First-principles data

crystal	symmetry	case	method	frequency below which heat is carried in 100 nm grains (50%) [cm-1]	frequency below which heat is carried in 100 nm grains (90%) [cm-1]
rock-salt NaF	Fm-3m	at 300 K	r2SCAN	163	248
Li₂CoGeS₄	Pc	calculated at 300 K	r2SCAN	65	133